breaking of the Si-O bond in a cluster model of SiO2, Si(OSiH3)2F-OSiH3, by H3PO4 with H3O⁺ participation in the aqueous phase, associative mechanism, 3 additional explicit waters, preformed etchant complex at 1 mol/L by PBE0-D3(BJ)/SMD//B3LYP-D4 (remark: this method missed its lab check; in ωB97M-V/SMD it lies below a neighboring minimum, so is no barrier from that side) → relative free energy of the second transition structure (H transfer) at 25 °C, with the sum of the isolated reactants set to zero 52.9 kJ/mol
monoclinic ordered Sc0.125Al0.875N (Cm), interstitial chromium atom (Cr_{i}), alloy with an ordered atomic arrangement by DFT-r2SCAN → shortest Cr–N bond length, q = +4 1.75 angstrom, shortest Cr–N bond length, q = +3 1.89 angstrom, shortest Cr–N bond length, q = +2 1.98 angstrom, shortest Cr–N bond length, q = +1 2.03 angstrom, shortest Cr–N bond length, q = 0 2.13 angstrom, shortest Cr–N bond length, q = -1 1.95 angstrom